DFT results

r2SCAN run on NiAs-type PtSn (P6₃/mmc), uniaxially strained by +2% along [112̄0] finished: total DOS at the Fermi energy = 0.359 states/eV per atom, average Fermi velocity = 10.10 10⁵ m/s
LDA (VWN) run on rhombohedral Zr₃N (R3̄c), -0.75% biaxial strain parallel to (0001) finished: total DOS at the Fermi energy = 0.844 states/eV per atom
PBE run on ScCd4 (I4/m), -1% uniaxial strain along [001] finished: total DOS at the Fermi energy = 0.523 states/eV per atom
RPBE run on rhombohedral CoNi₃Sn₄ (R3) finished: total DOS at the Fermi energy = 0.553 states/eV per atom
PBE run on orthorhombic indium(III) antimonide (Immm) finished: total DOS at the Fermi energy = 0.422 states/eV per atom, average Fermi velocity = 11.56 10⁵ m/s, energy relative to zinc blende = 128.8 meV per atom
PBEsol run on hexagonal molybdenum mononitride (P6̄m2), lattice fixed to that of TaN finished: total DOS at the Fermi energy = 0.584 states/eV per atom, average Fermi velocity = 5.963 10⁵ m/s
WC run on hcp ruthenium metal (P6₃/mmc) (remark: doubtful) finished: total DOS at the Fermi energy = 0.798 states/eV per atom
PBEsol run on θ-tantalum mononitride (P6̄m2), +1.2% biaxial strain parallel to (0001) finished: total DOS at the Fermi energy = 0.035 states/eV per atom, strain-induced change in total energy = 7.732 meV per atom, mean biaxial stress (tension positive) = 9.501 GPa